Sr3NiAs2O9 (space group P-3m1, #164) was studied in HSE03, where its largest spin moment on one atom equals 1.741 μB.
ordered Cu5Al0.5In0.5 (space group P-62m, #189) was studied in DFT (r2SCAN), where its reflectance at 589 nm equals 80.37 %, its extinction coefficient at 589 nm equals 4.019, its refractive index at 193 nm equals 1.157 and its extinction coefficient at 193 nm equals 1.701.
YRu (space group P6_3/mmc, #194) was studied in DFT (PBEsol) (remark: without LO-TO splitting), where its highest zone-center phonon frequency equals 316 cm⁻¹.
Within SOGGA, rhombohedral Al4C3 (space group R-3m, #166) (applied [0001]–[11-20] shear of +1.12%) is found to have a computed smallest direct gap of 1.814 eV.
Within DFT (PBEsol), FeCoPt (space group P6_3/mmc, #194) (external pressure of 4.5 GPa) is found to have a net magnetic moment of 1.6 μB per atom.
Within revTPSS, 4H hexagonal Ag (ε_[0001] = -3%, uniaxial) is found to have a density of states within about 0.2 eV of the Fermi level of 0.270 states/eV per atom and a mean Fermi velocity of 13.54 10⁵ m/s.
Mn4AuC2As (space group P-6m2, #187) was studied in DFT (PBEsol), where its lowest optical phonon at the zone centre (negative if imaginary) equals 73.61 cm⁻¹.
Ba2Ca2As2O (space group I4/mmm, #139) was studied in hybrid DFT (HSE06), where its computed smallest direct gap equals 1.167 eV.
Nb5Pd2 (space group I4/mmm, #139) was studied in rMS-RPBEl, where its volume equals 17 Å³ per atom.
Within DFT (PBEsol), rock-salt BaO (space group Fm-3m) is found to have a mean electron effective mass of 0.49 electron masses. In the lab, BaO (phase not stated) shows an electron mass of 0.86 m_e (500 to 700 K, polaron, Hall mobility).
Within DFT (r2SCAN), B5P2AsSb2 (space group Imm2, #44) is found to have a lattice constant a of 3.434 Å, a lattice constant b of 3.436 Å, a lattice constant c of 24.54 Å, a density of 4.984 g/cm³ and a mean distance to the nearest neighbour of 2.072 Å.
Within DFT (PBEsol), Na2ThSb2 (space group P-3m1, #164) (applied [1-100]–[11-20] shear of +1.5%) is found to have a computed band gap of 0.8 eV.
C2N2O6S2 (space group C2/c, #15) was studied in DFT-LDA (remark: doubtful), where its mean electron effective mass equals 4.03 electron masses.
Pd2TeSe6 (space group P-31m, #162) was studied in hybrid DFT (HSE06), where its bulk modulus equals 44 GPa.
Within DFT (PBEsol), Co5Ga (space group Cmmm, #65) (FM) is found to have a volume of 11 Å³ per atom.
Within PET-OMat-S (machine-learned potential), Ba2Pt6Si (space group C2/m, #12) is found to have a volume of 20 Å³ per atom.
BaCaSnBiO6 (space group F-43m) (at 6 GPa) was studied in DFT (PBEsol), where its volume equals 14 Å³ per atom.
TlAgMnSnI6 (space group R3, #146) was studied in WC, where its computed band gap equals 1.4 eV.
Hf2FeSi2 (space group C2/m, #12) was studied in SOGGA, where its density of states within about 0.2 eV of the Fermi level equals 0.501 states/eV per atom.
Ta2O5 (space group C2/m, #12) (ε_[100] = +2.4%, uniaxial) was studied in DFT (r2SCAN), where its longest distance from Ta to its first shell of neighbours equals 2.085 Å and its mean transverse strain equals 0.030 %.
Y8Te3 (space group R-3m, #166) was studied in mBEEF, where its density of states within about 0.4 eV of the Fermi level equals 1.084 states/eV per atom.
Ga4C2SSe (space group I-4, #82) (in the unit cell of Al4C2SSe) was studied in PET-OMat-S+D3(BJ) (machine-learned potential), where its shear modulus (Hill average) equals 66.43 GPa, its Young's modulus (Hill average) equals 168.8 GPa, its elastic constant C11 equals 186.0 GPa, its elastic constant C12 equals 85.21 GPa, its elastic constant C13 equals 96.16 GPa and its elastic constant C33 equals 176.0 GPa.
Within DFT (r2SCAN), Ta4CoRh (space group F-43m) (remark: not the ground state; doubtful) is found to have a formation energy of 0.6 eV per atom.
MgAsP (space group C222) (+2.25% shear strain between [001] and [010]) was studied in r2SCAN+rVV10, where its median energy of the optical transitions equals 4.325 eV, its energy relative to the unstrained cell equals 1.096 meV/atom and its shear stress equals 0.690 GPa.